formula & case & theory & remark & result \\
\hline
vacuum-separated Hf$_{0.5}$Zr$_{0.5}$O$_{2}$ (211) slab containing 5 cation planes and constructed from the antipolar orthorhombic structure (space group Pbca) & indexed on a 10.0 × 5.2 × 5.1 Å cell, Hf and Zr in alternate planes, bare & one-shot HSE06 on r2SCAN+rVV10 orbitals and geometries & not checked against measurements & surface energy (mean of both faces) 1.2 J/m²; energy relative to the bulk monoclinic (P21/c) phase 390.5 meV per cation; energy of the crystal that it was cut from relative to the bulk monoclinic (P21/c) phase 54.8 meV per cation \\
freestanding HfO$_{2}$ membrane with (001) faces and 4 cation layers, derived from the monoclinic P21/c polymorph & bare & PBEsol on r2SCAN+rVV10 geometries & not checked against measurements & surface energy (mean of both faces) 1.7 J/m²; energy relative to the bulk monoclinic (P21/c) phase 689.4 meV per cation; magnitude of the difference between its faces' vacuum levels 0.00 eV \\
freestanding ZrO$_{2}$ membrane with (111) faces and 5 cation layers, derived from the monoclinic P21/c polymorph & with 3 HCl taken up on each face per 49 Å² cell & r2SCAN+rVV10 & not checked against measurements & surface energy (mean of both faces, relative to the crystal and free HCl at 0 K) 0.0 J/m²; energy relative to the bulk monoclinic (P21/c) phase and free HCl at 0 K 14.1 meV per cation; energy change from the bare film (per HCl taken up, negative if favorable) -1.561 eV \\